Simulation summary

Calculations on an In monovacancy near the interface of Al$_2$O$_3$-capped, As-terminated In$_{0.5}$Ga$_{0.5}$As(001) (2.3 Å deep in In$_{0.5}$Ga$_{0.5}$As at the lower interface 2, As-terminated In$_{0.5}$Ga$_{0.5}$As(001)/Al$_2$O$_3$, 4 As neighbours) with TASK (remark: one site in one model; shallow levels aren't counted; the defect moves or rebonds away from this site; includes a wider rearrangement of the stack) yield a most stable defect charge state with the Fermi energy at the valence-band maximum of In$_{0.5}$Ga$_{0.5}$As of 1 e and a stable charge state at the CBM of In$_{0.5}$Ga$_{0.5}$As of -2 e.